{"formula": "Cu in place of Si at the CoSi(001) (B20)/TaN(0001) (WC-type, Ta-terminated) coincidence interface", "case": "one solute atom per 1.54 nm², with TaN strained -0.5% and -1.5% to fit a 8:21 surface-cell match at 0° rotation", "xc": "r2SCAN", "remark": "not checked against measurements; an idealized interface, with no sites tried inside the TaN; r2SCAN probably overstates its magnetism; the host has moments that may be an artifact; the interface was relaxed in a higher electronic state", "lowest segregation energy, referenced to a substitutional site in bulk CoSi (negative values favour segregation) [eV]": -0.85}